First-principles data

Within rev-vdW-DF2, the reaction Al(C2H5)2(dmap)* → Al(C2H5)(dmap)* + C2H5* on Al-terminated θ-CuAl2(001) (dmap: 1-dimethylamino-2-propoxide) (remark: the barrier may be far too high, as the path may not begin at the reactant's lowest pose) is found to have a Al-C distance in the transition state (breaking bond) of 2.27 Å, a magnitude of the transition state's imaginary frequency (rigid slab) of 436 cm-1, a net Bader charge on the adsorbate in the transition state of -0.49 e and a zero-point correction to the forward barrier of -0.04 eV.
Within r2SCAN, interstitial O in a stack of monoclinic HfO2(010) between Mo(110) electrodes with 5.6 more O per nm² (1.5 Å from the electrode's outer plane at interface 2, 9.4×10¹³ per cm²) (remark: one site in one model; not checked against measurements) is found to have a formation energy at the electrode's Fermi level (against O2 molecules) of -3.98 eV.
B3-type Ga0.75Sc0.25N with In at 16.7% cation-site occupancy (stress-free, one quasi-random Ga28Sc12In8N48 cell) was studied in r2SCAN+rVV10, where its effective coordination number of N equals 3.9 and its mean bond length of N equals 2.010 Å.
heavily yttrium-doped ZnO (P63mc, 2.78% of the zinc replaced, 1.2×10²¹ dopant atoms/cm³) (periodic array of neutral dopants, at the undoped r2SCAN lattice, no spin-orbit coupling) was studied in r2SCAN (remark: the same calculation in HSE06 missed its lab check), where its calculated change in the band gap on doping (between the host-like band edges) equals 0.035 eV.
ZrAuGa [P-6m2, hexagonal] (r2SCAN structure) was studied in PBEsol, where its mean Fermi velocity equals 4.08 ×10⁵ m/s.
Within LAK, BaAu2In2 [Pnma] (r2SCAN structure, axes b < a < c) is found to have a mean Fermi velocity of 5.18 ×10⁵ m/s.
Within PBEsol ΔSCF on r2SCAN geometries, a N vacancy (V_N) in sinoite (disilicon dinitride oxide) (charge +1, atom: O with 2 Si at 1.60 to 1.65 Å, 2.6 Å from the defect) (remark: such values missed their lab check) is found to have a core-level O 1s binding-energy shift (relative to the perfect crystal) of 0.89 eV.
Within r2SCAN+rVV10 on rescaled rev-vdW-DF2 geometries, a single Zn_Si defect 0.5 Å beneath the Si-terminated t-MoSi2(112) surface (remark: the same calculation in rev-vdW-DF2 missed its lab check on pure metals) is found to have a substitution energy (Zn taken from solid Zn, Si returned to solid Si) of 0.25 eV and a segregation energy (from the like site 4.4 Å deep, negative if this site is favored) of -0.93 eV.
An O vacancy (V_O) in zircon-type hafnium(IV) silicate (net spin 1 μB at charge -1 and 0 μB at charge -2) was studied in HISS (remark: one charge is never the lowest (negative U); the spin is unsure; a lower electronic state was found; such barriers missed their lab check, and real ones can be far lower), where its classical capture barrier from the configuration-coordinate curves (electron capture at charge -1) equals 0.00 eV and its Marcus capture barrier (electron capture at charge -1) equals 0.00 eV.
Within ωB97M-V without VV10//ωB97X-D3(BJ), gaseous Cu(NHMe) (name: (methylamido)copper) (remark: not checked against measurements) is found to have a mean static electronic polarizability of 8.03 Å³.
Within r2SCAN+rVV10, the etch step (*O)2SiF2 + H(g) → (*O)SiHF2 + *O• (H• breaking the Si-O back bond, from the Si side) on amorphous SiO2 with a surface F coverage of 4.1 nm⁻² (at a site with one Si that starts bonded to F at 1.56, F at 1.58, O at 1.60 and O at 1.61 Å, whose 1.60 Å bond breaks, 1.45 nm² cell) (remark: one patch of a glass that a learned potential made; one site of one small amorphous model; the surface is metastable, as it has a lower form) is found to have a Si-H distance at the transition state (a bond that the reaction forms) of 1.50 Å, a Si-O distance at the transition state (a bond that the reaction breaks) of 1.96 Å and a lower bound on the transition state's imaginary frequency of 420 cm-1.
Within r2SCAN, a Si dangling bond (backed by three Si, a centre of the Pb family) near the interface of SiO2 on a Si(111) substrate (model #2) (1.6 Å into the Si from interface 1) (remark: one site in one model; the same calculation in HSE06 failed its lab check) is found to have a transition level above valence band of Si (0/-1) of 0.68 eV.